{"compound": "ScTa₂C₃", "space_group": "Immm, no. 71", "method": "DFT-r2SCAN", "G [GPa]": 217, "Young modulus [GPa]": 519}
{"compound": "NiCr₂O₄", "space_group": "R3̄m, no. 166", "method": "r2SCAN+U", "G [GPa]": 66, "Young modulus [GPa]": 177}
{"compound": "Ta₃Ru₅", "space_group": "Pbam, no. 55", "method": "DFT-r2SCAN", "G [GPa]": 120, "Young modulus [GPa]": 315}
{"compound": "Zr2O2SeS", "space_group": "P4/nmm", "method": "r2SCAN+rVV10", "G [GPa]": 86, "Young modulus [GPa]": 219}
{"compound": "GdYBi22Cu8O48", "space_group": "C2", "method": "r2SCAN+U", "G [GPa]": 32, "Young modulus [GPa]": 83}
{"compound": "ordered MgSe₀.₇₅S₀.₂₅", "space_group": "P4̄3m, no. 215", "method": "r2SCAN+rVV10", "G [GPa]": 18, "Young modulus [GPa]": 48}
{"compound": "SrPt₄P₆", "space_group": "C2/c, no. 15", "method": "DFT-r2SCAN", "G [GPa]": 79, "Young modulus [GPa]": 202}
{"compound": "Ba6RuSn2", "space_group": "Fm-3m", "method": "r2SCAN+rVV10", "G [GPa]": 15, "Young modulus [GPa]": 36}
{"compound": "Sc2WC2Br", "space_group": "P-6m2", "method": "DFT-r2SCAN", "G [GPa]": 76, "Young modulus [GPa]": 193}
{"compound": "Al₅SnAs₃Te", "space_group": "Cm, no. 8", "method": "DFT-r2SCAN", "G [GPa]": 36, "Young modulus [GPa]": 89}
{"compound": "CdAl2S4", "space_group": "Pnma", "method": "DFT-r2SCAN", "G [GPa]": 19, "Young modulus [GPa]": 50}
{"compound": "VWO5", "space_group": "Pnma", "method": "DFT-r2SCAN", "G [GPa]": 40, "Young modulus [GPa]": 106}